Calculated properties

| Crystal | Symmetry | System | Functional | Remark | Result |
|---|---|---|---|---|---|
| Cu$_{3}$N (copper(I) nitride) | Pm$\bar{3}$m | Cr$_{Cu}$ center, x_Cr = 8.33% | LDA | doubtful: the moment doesn't fit the electron count, so bands are partly filled on this k-mesh | cell spin magnetic moment 3.618 Bohr magnetons; max. atomic spin moment m$_{s}$ 2.727 Bohr magnetons |
| Ba12Sr3P2Te13 | Fmm2 | close pair | r2SCAN | - | cell spin magnetic moment 2 Bohr magnetons |
| double perovskite strontium aluminum niobate | - | Ru$_{Al}$ center, 1 in every 4 substituted | TM | - | cell spin magnetic moment 0.999 Bohr magnetons; max. atomic spin moment m$_{s}$ 0.768 Bohr magnetons |
| GeS$_{2}$ (germanium disulfide) | Fdd2 | I$_{S}$ center (site 2 of 3), 1 in every 24 substituted | r2SCAN | - | cell spin magnetic moment 1 Bohr magnetons; max. atomic spin moment m$_{s}$ 0.227 Bohr magnetons |
| CdHgMgTe$_{3}$ | P3m1 | Cu$_{Cd}$ center (site 2 of 2), x_Cu = 16.7% | HSE06 | doubtful: a missing or small moment may come from starting with too little spin, or none | cell spin magnetic moment 0.000 Bohr magnetons; max. atomic spin moment m$_{s}$ 0.000 Bohr magnetons |
| Cs$_{3}$GeF$_{7}$ | P4/mbm | neutral Cs$_{i}$ center, supercell of 44 atoms | r²SCAN+D3(BJ) | - | cell spin magnetic moment 1 Bohr magnetons; max. atomic spin moment m$_{s}$ 0.213 Bohr magnetons |
| CsK2ScP2O8 | P-3m1 | neutral P vacancy, 28-atom cell | PBEsol | doubtful: the cell's symmetry or starting geometry may have kept it from a lower structure | cell spin magnetic moment 5 Bohr magnetons; max. atomic spin moment m$_{s}$ 1.647 Bohr magnetons |
| AuRb$_{2}$Cl | R$\bar{3}$m | Se$_{Cl}$ center, 1 in every 7 substituted | r2SCAN | - | cell spin magnetic moment 1 Bohr magnetons |